DFT results

BiCaSbO4 in No. 12, 2 + 2 superlattice
functional: DFT-HSE06
strong optical absorption onset E_onset at 10 μm⁻¹: 4.186 eV
reflectivity R(λ = 589 nm): 15.63 %
refractive index at a wavelength of 589 nm: 2.308
imaginary part of the refractive index at 589 nm: 0.000
refractive index at a wavelength of 193 nm: 2.351
imaginary part of the refractive index at 193 nm: 1.252

GaAlSc2N4 in No. 6, 1 + 1 superlattice
functional: DFT-HSE06
strong optical absorption onset E_onset at 10 μm⁻¹: 4.835 eV
reflectivity R(λ = 589 nm): 17.76 %
refractive index at a wavelength of 589 nm: 2.457
imaginary part of the refractive index at 589 nm: 0.000
refractive index at a wavelength of 193 nm: 3.239
imaginary part of the refractive index at 193 nm: 1.719

Al2SeSBrCl in Pm, 2 + 2 superlattice
functional: CAM-B3LYP
remark: doubtful: the k-mesh, or the interpolation on it, may be too coarse
strong optical absorption onset E_onset at 10 μm⁻¹: 8.623 eV
reflectivity R(λ = 589 nm): 8.069 %
refractive index at a wavelength of 589 nm: 1.794
refractive index at a wavelength of 193 nm: 2.023
imaginary part of the refractive index at 193 nm: 0.000

LaGaTeSe in Pm, 2 + 2 superlattice
functional: DFT-r2SCAN
strong optical absorption onset E_onset at 10 μm⁻¹: 1.954 eV
reflectivity R(λ = 589 nm): 43.42 %
refractive index at a wavelength of 589 nm: 4.684
imaginary part of the refractive index at 589 nm: 0.900
refractive index at a wavelength of 193 nm: 1.260
imaginary part of the refractive index at 193 nm: 2.327